S at the Se position (site 4 of 7) in trigonal Mo3VSe7Te in P3m1 (site fraction 1/21) was studied in PBEsol+DMFT, where its largest lasting moment of a d shell in the paramagnet equals 0.589 μB and its largest instantaneous moment of a d shell equals 1.876 μB.
Within PBEsol+DMFT, Cl substituting for F (site 1 of 3) in NiBF5 in C2/c (1 in 20) (remark: not the ground state) is found to have a largest lasting moment of a d shell in the paramagnet of 1.936 μB and a largest instantaneous moment of a d shell of 1.952 μB.
Within PBEsol+DMFT, rhombohedral CaSc4NiO8 in R3m is found to have a largest lasting moment of a d shell in the paramagnet of 1.879 μB and a largest instantaneous moment of a d shell of 1.915 μB.
Within PBEsol+DMFT, a tetragonal Sc4TiIr5(110) slab in P4/mmm (d_slab = 4.4 Å) is found to have a largest lasting moment of a d shell in the paramagnet of 0.107 μB, a largest instantaneous moment of a d shell of 1.549 μB and a mass enhancement of the quasiparticles of 1.037.
Within PBEsol+DMFT, Na at the Sr position in perovskite strontium ferrate(IV) (site fraction 1/7) is found to have a largest lasting moment of a d shell in the paramagnet of 3.569 μB and a largest instantaneous moment of a d shell of 3.753 μB.
Within PBEsol+DMFT, Fe at the Co position in tetragonal IrCoZn in I4mm (site fraction 1/9) is found to have a largest lasting moment of a d shell in the paramagnet of 1.628 μB and a largest instantaneous moment of a d shell of 2.235 μB.
Within PBEsol+DMFT, a tetragonal Ti3Au4(100) slab in I4/mmm (d_slab = 5.0 Å) is found to have a largest lasting moment of a d shell in the paramagnet of 0.838 μB, a largest instantaneous moment of a d shell of 1.809 μB and a mass enhancement of the quasiparticles of 1.486.
Within PBEsol+DMFT, a rhombohedral RhCo4(0001) slab in R-3m (d_slab = 10.1 Å) is found to have a largest lasting moment of a d shell in the paramagnet of 1.115 μB, a largest instantaneous moment of a d shell of 1.738 μB and a mass enhancement of the quasiparticles of 2.628.
Within PBEsol+DMFT, Cr substituting for V in B2 VRu in Pm-3m (6.25% Cr) is found to have a largest lasting moment of a d shell in the paramagnet of 3.195 μB and a largest instantaneous moment of a d shell of 3.515 μB.
Within PBEsol+DMFT, a tetragonal FePt2(001) slab in I4_1/amd (d_slab = 11.5 Å) is found to have a largest lasting moment of a d shell in the paramagnet of 3.000 μB and a largest instantaneous moment of a d shell of 3.112 μB.
Within PBEsol+DMFT, a neutral vacant Se site (next to 3 Cr and 1 Cu) in rhombohedral Cu2Cr3SbSe8 in R-3m (supercell of 28 atoms) is found to have a largest lasting moment of a d shell in the paramagnet of 3.606 μB and a largest instantaneous moment of a d shell of 3.788 μB.
Ta at the Ti position in L12 TiPd3 in Pm-3m (site fraction 1/8) was studied in PBEsol+DMFT, where its largest lasting moment of a d shell in the paramagnet equals 0.310 μB and its largest instantaneous moment of a d shell equals 1.615 μB.
The (010) surface of Mn2ZrWO8 in Cmmm (3.5 Å film) was studied in PBEsol+DMFT (remark: not the ground state), where its largest lasting moment of a d shell in the paramagnet equals 3.961 μB and its largest instantaneous moment of a d shell equals 4.035 μB.
S at the P position in hexagonal chromium phosphide (CrP) in P-6m2 (5.56% S-doped) was studied in PBEsol+DMFT, where its largest lasting moment of a d shell in the paramagnet equals 0.199 μB and its largest instantaneous moment of a d shell equals 1.890 μB.
Within PBEsol+DMFT, tetragonal SrNiPb3 in I4mm is found to have a largest lasting moment of a d shell in the paramagnet of 0.039 μB, a largest instantaneous moment of a d shell of 0.942 μB and a mass enhancement of the quasiparticles of 1.098.
Ti at the Ca position in rhombohedral calcium stannate (CaSnO3) in R-3 (site fraction 1/8) was studied in PBEsol+DMFT, where its largest lasting moment of a d shell in the paramagnet equals 1.943 μB and its largest instantaneous moment of a d shell equals 2.064 μB.
Within PBEsol+DMFT, neutral Ni on the Co site in cubic NbCo4Ni in F-43m (supercell of 24 atoms) is found to have a largest lasting moment of a d shell in the paramagnet of 0.528 μB and a largest instantaneous moment of a d shell of 1.757 μB.
A neutral vacant Pt site in tetragonal TiCo2Pt in P4/mmm (supercell of 32 atoms) was studied in PBEsol+DMFT, where its largest lasting moment of a d shell in the paramagnet equals 0.435 μB and its largest instantaneous moment of a d shell equals 1.603 μB.
Within PBEsol+DMFT, cubic Y2RuCo in Fm-3m is found to have a largest lasting moment of a d shell in the paramagnet of 0.362 μB, a largest instantaneous moment of a d shell of 1.470 μB and a mass enhancement of the quasiparticles of 1.433.
Ti at the Mg position (3-fold site) in hexagonal magnesium boron nitride (Mg3BN3) in P6_3/mmc (site fraction 1/24) was studied in PBEsol+DMFT, where its largest lasting moment of a d shell in the paramagnet equals 1.840 μB and its largest instantaneous moment of a d shell equals 2.119 μB.
a monoclinic Co2Pt2Ni5(001) slab in C2/m (d_slab = 10.8 Å) was studied in PBEsol+DMFT, where its largest lasting moment of a d shell in the paramagnet equals 1.760 μB and its largest instantaneous moment of a d shell equals 1.941 μB.
La substituting for Sr in Sr2TiTaO6 in Fm-3m (1 in 8) was studied in PBEsol+DMFT, where its largest lasting moment of a d shell in the paramagnet equals 0.255 μB and its largest instantaneous moment of a d shell equals 1.335 μB.
Within PBEsol+DMFT, the (010) surface of MnRhP in Pnma (3.6 Å film) is found to have a largest lasting moment of a d shell in the paramagnet of 3.449 μB and a largest instantaneous moment of a d shell of 3.620 μB.
Within PBEsol+DMFT, triclinic MnGa2S3Te in P1 is found to have a largest lasting moment of a d shell in the paramagnet of 4.775 μB and a largest instantaneous moment of a d shell of 4.800 μB.